Simulation summary

compound	case	theory	remark	¹⁷O NMR quadrupolar coupling parameter C_Q [MHz]
amorphous InGaZnO4 (cooled at 270 K/ps)	O atom (bonded to 1 In, 1 Ga and 2 Zn at 1.87 to 2.39 Å), defect-free, quenched sample 2	HSE06 on r2SCAN geometries	such values missed their lab check; a learned potential made the glass	1.87